{"formula": "monoclinic AsLi6PS2Se6", "sg": "Cm", "xc": "DFT-PBEsol", "m_h* (harmonic average over directions) [m₀]": 0.975, "energy of mixing ΔE_mix (reference states: Li3PSSe3 and Li3AsSSe3, both in space group Cm) [meV atom⁻¹]": 0.348}
{"formula": "Ba3As2Sb", "sg": "P-62m", "xc": "revTPSS", "remark": "doubtful: it includes the strain energy of another functional's geometry", "formation enthalpy [eV atom⁻¹]": -1.11}
{"formula": "Zr3FeN", "sg": "Cmcm", "case": "Ga substituting for Fe, 1 in 6", "xc": "DFT (LDA)", "remark": "doubtful: it includes the strain energy of another functional's geometry", "energy of substitution [eV]": -0.73}
{"formula": "orthorhombic FNbO4Zr", "sg": "P222_1", "case": "point defect N_O (next to 1 Nb), 1 out of 16", "xc": "DFT-HSE06", "remark": "doubtful", "calculated widest DOS gap near the Fermi level E_F [eV]": 2.201}
{"formula": "triclinic AlAs2GaInSb", "sg": "P1", "xc": "r²SCAN+rVV10", "effective mass of electrons [m₀]": 0.07}
{"formula": "tetragonal CoRuSc2 (110) surface", "sg": "P4/mmm", "case": "4.4 Å thin film", "xc": "DFT-PBEsol", "electronic DOS in a window of about ±0.2 eV centered on the Fermi energy [states/eV per atom]": 1.225, "DOS spin polarization near E_F [%]": -45.92, "largest atomic spin magnetic moment [μ_B]": 0.953}
{"formula": "BaSr2In3", "case": "(101) film, about 8 Å thick ({310} on the underlying cubic axes), with Ga for the outermost In", "xc": "DFT-PBEsol", "mean nearest-neighbour (NN) spacing [Å]": 3.277, "vertical height h between the lowest and highest atoms [Å]": 6.124, "nearest-neighbor distance between a substituted site and the rest of the film [Å]": 2.941}
{"formula": "rhombohedral CoLa2MnO6", "sg": "R-3", "case": "point defect In_Mn, 1 out of 4", "xc": "DFT-r2SCAN", "electronic DOS in a window of about ±0.4 eV centered on the Fermi energy [states/eV per atom]": 0.191, "DOS spin polarization near E_F [%]": -82.61, "total spin moment m_s of the cell [μ_B]": 22, "largest atomic spin magnetic moment [μ_B]": 2.811}
{"formula": "MgNbRuAl", "sg": "F-43m", "case": "(110) surface, 13.3 Å film", "xc": "DFT-HSE06", "calculated E_g [eV]": 0.00}
{"formula": "rhombohedral HSe2V", "sg": "R3m", "xc": "vdW-DF3-opt1", "formation enthalpy [eV atom⁻¹]": -0.61}
{"formula": "TaFeB4", "sg": "P6/mmm", "case": "(11-20) surface, 7.7 Å film", "xc": "DFT-r2SCAN", "mean nearest-neighbour (NN) spacing [Å]": 1.920, "film thickness t from the outermost nuclear positions [Å]": 6.162, "separation of the closest pair of atoms [Å]": 1.717}
{"formula": "orthorhombic AlCoNb (010) surface", "sg": "Pnma", "case": "7.7 Å thin film", "xc": "DFT-r2SCAN", "surface energy [J/m2]": 2.27}
{"formula": "Ag2SnSe3", "sg": "Cmc21", "case": "(010) surface, 11.0 Å film", "xc": "DFT-HSE06", "calculated E_g [eV]": 1.38, "measured": "bulk Ag2SnSe3 (phase not stated): band gap 0.81 eV (293 K, photoelectric gap, photoconductivity)"}
{"formula": "monoclinic ordered In2S1.5Se1.5", "sg": "C2", "case": "point defect P_Se (site 2 of 2), 1 out of 9", "xc": "DFT-r2SCAN", "a [Å]": 11.75, "unit cell dimension b [Å]": 6.756, "c-axis lattice parameter [Å]": 7.166, "average distance from the dopant site to its 4 nearest neighbors [Å]": 2.637, "ΔV/V (per-atom volumes) [%]": -0.491}
{"formula": "Li2MgZnN2", "sg": "R3m", "case": "(11-20) surface, 3.5 Å film", "xc": "r²SCAN+D4", "E_vac − E_VBM [eV]": 3.10}
{"formula": "BeZnTe2", "sg": "Pmc21", "case": "neutral Kr interstitial, 32-atom cell, from the pure elements", "xc": "DFT-r2SCAN", "ΔE_f [eV]": 4.08}
{"formula": "rhombohedral Ga6InP7", "sg": "R3m", "case": "point defect Pb_Ga (site 1 of 6), 1 out of 18", "xc": "r²SCAN+rVV10", "energy of substitution [eV]": 2.35}
{"formula": "MnGeTe3", "sg": "R-3", "case": "sheet, 2 layers", "xc": "mBEEF", "magnetization M [μB/atom]": 0.80}
{"formula": "ScNb2Si2", "sg": "P4/mbm", "xc": "DFT-HSE06", "calculated E_g [eV]": 0.00}
{"formula": "monoclinic Au4Cu3InSn4", "sg": "C2/m", "xc": "DFT-PBEsol", "remark": "without LO-TO splitting", "highest optical phonon frequency at Γ [cm-1]": 185}
{"formula": "orthorhombic O4WY", "sg": "Cmmm", "case": "point defect W_Y×, 24-atom supercell, referenced to the pure elements", "xc": "DFT-HSE06", "remark": "doubtful: it includes the strain energy of another functional's geometry", "ΔE_f [eV]": 6.40}
{"formula": "Ir2Pt", "sg": "I4/mmm", "case": "(100) surface, 6.8 Å film", "xc": "HSEsol+SOC", "electronic DOS in a window of about ±0.2 eV centered on the Fermi energy [states/eV per atom]": 0.927}
{"formula": "PuSb", "sg": "Fm-3m", "case": "(110) surface, 10.9 Å film", "xc": "DFT-r2SCAN", "remark": "doubtful: the cell isn't fully relaxed", "electronic DOS in a window of about ±0.2 eV centered on the Fermi energy [states/eV per atom]": 1.715, "DOS spin polarization near E_F [%]": 90.32, "largest atomic spin magnetic moment [μ_B]": 5.087}
{"formula": "monoclinic ordered In0.8Al0.1Ga0.1P0.4Sb0.6", "sg": "C2", "xc": "MACE-MPA-0 (machine-learned potential)", "arithmetic mean of the Voigt and Reuss shear moduli [GPa]": 21.41, "modulus of elasticity (Hill average) [GPa]": 56.37, "max. Γ phonon freq. (computed cell) [cm-1]": 332.8, "energy of mixing ΔE_mix (reference states: In4AlP2Sb3 and In4GaP2Sb3, both in space group Imm2) [meV atom⁻¹]": -0.608, "Poisson's ratio from the Hill-averaged bulk and shear moduli": 0.317, "empirical-model Hv [GPa]": 3.232}